DFT results

formula; space group; case; theory; remark; ΔE_sub [eV]
Sc6ZrS8; Fm-3m; selenium incorporated on the sulfur sublattice (Se_S) (6-fold site), on 1 of 32 sublattice sites; SCAN+rVV10; doubtful: it includes the strain energy of another functional's geometry; 0.91
BeAg2GeSe4; I-4; arsenic incorporated on the selenium sublattice (As_Se), on 1 of 16 sublattice sites; r2SCAN+D3(BJ); -; 1.44
Rb2PtH6; Fm-3m; strontium incorporated on the rubidium sublattice (Sr_Rb), on 1 of 16 sublattice sites; PBEsol; -; 0.10
germanium; P43212; substitutional magnesium impurity (Mg_Ge) (site 1 of 2), on 1 of 48 sublattice sites; LDA; doubtful: it includes the strain energy of another functional's geometry; 1.19
famatinite-type Cu3AsSe4; -; iodine incorporated on the selenium sublattice (I_Se), on 1 of 16 sublattice sites; SOGGA11; doubtful: it includes the strain energy of another functional's geometry; 0.47
In2GaSe3; C2/m; Hg substituting for In (next to 1 In and 3 Se), 1 in 12; rVV10; -; 1.24
γ-pentaniobium trisilicide; -; antimony incorporated on the niobium sublattice (Sb_Nb) (8-fold site), on 1 of 20 sublattice sites; r2SCAN+rVV10; -; 3.70
cubic Laves phase TaCr2; -; manganese incorporated on the chromium sublattice (Mn_Cr), on 1 of 16 sublattice sites; r2SCAN; -; 0.07
ScIn2AlN4; P2/m; Zn substituting for Al, 1 in 4; r2SCAN; -; 3.34
Mg2SiO4; Cmc21; Cu substituting for Mg (4-fold site), 1 in 20; PBEsol; -; 4.65
Ta5VSn2; P-4m2; In substituting for Sn, 1 in 8; r2SCAN+SOC; doubtful: it includes the strain energy of another functional's geometry; 0.69
TaCoGe; F-43m; ruthenium incorporated on the cobalt sublattice (Ru_Co), on 1 of 8 sublattice sites; r2SCAN; -; 1.21